DFT results

| Compound | System | Method | Remark | Core-level Hf 4f7/2 binding-energy shift (relative to the substrate's own line) [eV] |
|---|---|---|---|---|
| monoclinic HfO2(-111) fluorinated to 18.3 F atoms/nm² | surface Hf atom (bonded to 3 O and 4 F, and to F of the adsorbate; 2.1 Å below the adsorbate-free surface's top heavy atom) beside intact adsorbed XeF2, at a coverage of 0.76/nm² | HSE06 ΔSCF on r2SCAN+rVV10 geometries | its lab check passed, but had no case like this; the surface is metastable, as it has a lower form; a bond of the surface opens; less sure for a transition metal in a compound | 1.07 |